Simulation summary

crystal & space group & case & theory & remark & result \\
\hline
BaAl2Si2 & Pnma & (101) surface, ending in Si over Al and Si & DFT (r2SCAN) & - & average surface formation energy 0.86 J m⁻²; mean tensile surface stress averaged over in-plane directions 0.4 N/m \\
Cd4OS3 & Pmn21 & (100) surface, ending in Cd2OS over Cd and, on the other side, ending in Cd over 2 S & DFT (r2SCAN) & - & average surface formation energy 0.49 J m⁻²; mean tensile surface stress averaged over in-plane directions 0.0 N/m \\
diamond (C) & - & Na in an interstitial position & hybrid DFT (HSE06) & further charges may be stable & (+/0) charge transition level above the VBM 3.91 eV; donor ionization energy (+/0) 1.40 eV \\
CdSiAsP & #24 & self-trapped electron & DFT (r2SCAN) & no self-trapped carrier was found & E$_{trap}$ 0.00 eV \\
Y2Rh2In3 & C2/m & (001) surface, ending in In over Y & DFT (r2SCAN) & - & out-of-plane displacement of outer indium atoms (positive away from the slab centre) -0.16 angstrom \\
Na2PtSe2 & Cmc21 & Ca on Na's site, site 4a at 0 0.06 0, in the growth that favours it most & r2SCAN with HSE06 band edges & - & defect formation enthalpy with the Fermi energy at midgap 0.80 eV \\
Zr3PbO & Cmcm & (130) surface, ending in Pb over 3 Zr & DFT (r2SCAN) & - & direction-averaged surface stress (tensile positive) 2.5 N/m \\
scheelite-type MoSrO$_{4}$(1 1 2) slab & - & O termination above O, from the bulk band edges & DFT (r2SCAN) & - & electron affinity χ 3.40 eV \\
monoclinic ZrO2 & P21/c & Ga on Zr's site next to La on Zr's site & hybrid DFT (HSE06) & the host may rearrange around Ga_Zr–La_Zr(0) & total magnetic moment in charge state 0 0 μB \\
ordered ferroelectric ZrHfO$_{4}$ & #7 & Na hopping between interstitial positions, q = +1 & DFT (r2SCAN) & - & migration barrier along [1 0 0] 2.11 eV; two-dimensional migration barrier ΔE$_{m}$ in the (0 1 0) plane (upper limit) 2.39 eV; upper bound on the 3D migration barrier 2.77 eV \\
δ-GaSe & - & I incorporated on the Se sublattice, at (0, 0, 0.36) on Wyckoff site 2a, growth optimized to form this defect & r2SCAN+rVV10 with HSE06 band edges & - & E$_{form}$ at the VBM (q = +1) 0.50 eV; E$_{form}$ at the VBM (q = 0) 1.78 eV; E$_{form}$ at the VBM (q = -1) 3.07 eV \\
monoclinic HfO$_{2}$ & - & Sc-In pair ($\mathrm{Sc_{Hf}}$–$\mathrm{In_{Hf}}$) & hybrid DFT (HSE06) & the host may rearrange around In_Hf–Sc_Hf(+1); shallow levels aren't counted & max. stable charge state 1 e \\